Computed values

| crystal | system | theory | Δz(AlF, t = 9.04 fs) [Å] | Δz(AlF, t = 21.25 fs) [Å] | Δz(AlF, t = 37.35 fs) [Å] | Δz(AlF, t = 63.5 fs) [Å] | Δz(AlF, t = 92.76 fs) [Å] |
|---|---|---|---|---|---|---|---|
| F/Al(110) at a coverage of 6.7 atoms/nm² | recoil ejection of AlF from the surface, kick along the outward normal to the group AlF as a whole, which has 4 Al-F bonds to the surface and whose Al lies 1.64 Å below the highest atom, 0.90 nm² cell at 0 K, one trajectory after a recoil of 8.25 eV | r2SCAN molecular dynamics | 0.52 | 1.07 | 1.53 | 2.02 | 2.53 |